Computed values

A neutral In vacancy defect (site 2 of 2) in In2Ga5Sb7 (R3m) (42-atom cell, from the pure elements) was studied in DFT-PBEsol, where its formation energy equals 1.36 eV.

A neutral Ir vacancy defect (4-fold site) in Ca2RhIr3Sn4 (P-4m2) (30-atom cell, from the pure elements) was studied in SG4 (remark: doubtful: it includes the strain energy of another functional's geometry), where its formation energy equals 0.62 eV.

Within r2SCAN+D3(BJ)-ATM+SOC, neutral B at an interstitial site in La2Zn4SnGe3 (P-4m2) (30-atom cell, from the pure elements) (remark: doubtful: it includes the strain energy of another functional's geometry) is found to have a formation energy of 1.50 eV.

Within DFT-PBEsol, a neutral Se vacancy defect (site 3 of 3) in CoCr2SSe3 (P1) (28-atom cell, from the pure elements) (remark: doubtful) is found to have a formation energy of 2.45 eV.

Within optB88-vdW, a neutral W-on-Ta antisite in TaWGeSi3 (P4mm) (24-atom cell, from the pure elements) (remark: doubtful: it includes the strain energy of another functional's geometry) is found to have a formation energy of 0.24 eV.

A neutral P-on-In antisite (site 1 of 2) in In2GaP3 (Pmn2_1) (24-atom cell, from the pure elements) was studied in MACE-MPA-0 (machine-learned potential), where its formation energy equals 1.73 eV.

A neutral Se vacancy defect (site 1 of 4) in ordered CdS0.5Se0.5 (R3m) (48-atom cell, from the pure elements) was studied in PET-MAD-S 1.6 (machine-learned potential), where its formation energy equals 2.89 eV.

Neutral O at an interstitial site in InAl5As6 (P1) (36-atom cell, from the pure elements) was studied in r2SCAN+D3(BJ) (remark: doubtful: it includes the strain energy of another functional's geometry), where its formation energy equals -1.72 eV.